Simulation summary

PBEsol on HSE06 bands + SOC gives antifluorite beryllium carbide ((001) biaxial strain, ε = -0.8%) (remark: doubtful) a hole mobility μ_⊥ at room temperature (perpendicular to the strain plane) of 1179 cm² V⁻¹ s⁻¹.
PBEsol on HSE06 bands + SOC gives ordered Sc0.5In0.5N [P3m1] ((0001) biaxial strain, ε = -3%) (remark: doubtful) a hole mobility μ_⊥ at room temperature (perpendicular to the strain plane) of 1.064 cm² V⁻¹ s⁻¹.